compound & symmetry & system & theory & ionization potential [eV] \\
\hline
zinc-blende CuCl & F-43m & (110) surface, ending in half a plane of CuCl over CuCl, from the bulk band edges & HSE & 6.21 \\
Ba(SCN)2 & C2/c, no. 15 & (001) slab, N termination above C, from the bulk band edges & HSE & 7.40 \\
BaCaV2O7 & Pnma & (100) surface, ending in O over Ba, from the bulk band edges & HSE & 7.51 \\
LaCuOTe & P4/nmm, no. 129 & (102) slab, CuO termination above Te, from the bulk band edges & r²SCAN & 3.90 \\
CdZnSeS & R3m, no. 160 & (10-14) slab, Zn termination above Se, from the bulk band edges & HSE & 6.42 \\
NaLa2OsO6 & P21/c & (010) surface, ending in O over O, from the bulk band edges & r²SCAN & 4.70 \\
In4As3P & P-43m, no. 215 & (100) slab, a half-occupied layer of As termination above 2 In, from the bulk band edges & HSE & 5.32 \\
monoclinic SrAl2O4 & - & (001) slab, Sr termination above O, from the bulk band edges & HSE & 6.08 \\
ScAlCO & P63mc, no. 186 & (10-10) slab, a half-occupied layer of Al2O2 termination above ScC, from the bulk band edges & HSE & 4.41 \\
RuIn3 & P42/mnm, no. 136 & (100) slab, RuIn2 termination above RuIn2, from the bulk band edges & HSE & 4.27 \\
Ba2P7Cl & P21/m, no. 11 & (010) slab, a half-occupied layer of P termination above P, Ba2P3Cl, P, 2 P and P, from the bulk band edges & r2SCAN+rVV10 & 4.86 \\
Ag2CuPS4 & I-4, no. 82 & (001) slab, Ag (out of AgCu) termination above 2 S, from the bulk band edges & HSE & 5.53 \\